First-principles data

* Pb₃Ge₂Si (space group P3m1): HSE density of electronic states g(E) within roughly 0.2 eV on either side of the Fermi level 0.085 states/eV per atom
* EuAgSeF (space group P4/nmm): HSE lowest Γ-point phonon frequency excluding acoustic modes (imaginary reported as negative) 44.66 cm^-1
* In7N3Sb4 (space group R3), at 4 GPa: PET-OMAD-S (machine-learned potential) (remark: without LO-TO splitting) highest-frequency Γ mode without LO–TO splitting 526 cm^-1
* HfTi₂N (space group Cmmm): BEEF-vdW atomic volume 14.9 Å^3/atom